First-principles data

NiTe2 contact to MoTe2 monolayer
functional: r²SCAN+rVV10
unrelaxed work of separation W_sep: 0.306 J/m2
interlayer distance: 3.64 angstrom
WF of the contact: 4.663 eV
E_vac(with sheet) − E_vac(without sheet): -0.231 eV

monolayer WSe2 on VTe2
functional: r²SCAN+rVV10
unrelaxed work of separation W_sep: 0.284 J/m2
interlayer distance: 3.676 angstrom
WF of the contact: 4.835 eV
E_vac(with sheet) − E_vac(without sheet): -0.031 eV

TaN(110) contact to α-In2Se3 monolayer (tetrahedral In down)
functional: r²SCAN+rVV10
remark: the sheet didn't stay whole
unrelaxed work of separation W_sep: 4.426 J/m2
interlayer distance: 2.072 angstrom
WF of the contact: 4.307 eV
E_vac(with sheet) − E_vac(without sheet): 1.136 eV

Ti(11-20) contact to PtSe2 monolayer
functional: r²SCAN+rVV10
remark: the sheet didn't stay whole
unrelaxed work of separation W_sep: 6.990 J/m2
interlayer distance: 0.982 angstrom
WF of the contact: 3.285 eV
E_vac(with sheet) − E_vac(without sheet): 1.947 eV

Re(0001) contact to ZrS3 monolayer
functional: r²SCAN+rVV10
remark: the sheet didn't stay whole
unrelaxed work of separation W_sep: 3.509 J/m2
interlayer distance: 2.025 angstrom
WF of the contact: 5.062 eV
E_vac(with sheet) − E_vac(without sheet): -0.286 eV

TiN(100) contact to ZrSe3 monolayer
functional: r²SCAN+rVV10
remark: the sheet didn't stay whole
unrelaxed work of separation W_sep: 1.419 J/m2
interlayer distance: 2.834 angstrom
WF of the contact: 2.865 eV
E_vac(with sheet) − E_vac(without sheet): 2.091 eV

Rh(111) contact to WS2 monolayer
functional: r²SCAN+rVV10
unrelaxed work of separation W_sep: 1.305 J/m2
interlayer distance: 2.277 angstrom
WF of the contact: 5.276 eV
E_vac(with sheet) − E_vac(without sheet): -0.526 eV

monolayer PdSe2 on As(0001)
functional: r²SCAN+rVV10
unrelaxed work of separation W_sep: 0.304 J/m2
interlayer distance: 3.007 angstrom
WF of the contact: 4.552 eV
E_vac(with sheet) − E_vac(without sheet): 0.075 eV

Nb(110) contact to SnSe monolayer
functional: r²SCAN+rVV10
remark: the sheet didn't stay whole
unrelaxed work of separation W_sep: 4.024 J/m2
interlayer distance: 2.365 angstrom
WF of the contact: 4.622 eV
E_vac(with sheet) − E_vac(without sheet): -0.098 eV

monolayer MoSSe (S side down) on RuO2(110)
functional: r²SCAN+rVV10
unrelaxed work of separation W_sep: 0.414 J/m2
interlayer distance: 2.345 angstrom
WF of the contact: 5.458 eV
E_vac(with sheet) − E_vac(without sheet): -0.758 eV

Td-MoTe2 contact to MoSSe monolayer (Se side down)
functional: r²SCAN+rVV10
unrelaxed work of separation W_sep: 0.273 J/m2
interlayer distance: 3.517 angstrom
WF of the contact: 4.639 eV
E_vac(with sheet) − E_vac(without sheet): 0.809 eV

Mo(110) contact to HfSe2 monolayer
functional: r²SCAN+rVV10
unrelaxed work of separation W_sep: 1.436 J/m2
interlayer distance: 2.37 angstrom
WF of the contact: 4.650 eV
E_vac(with sheet) − E_vac(without sheet): 0.174 eV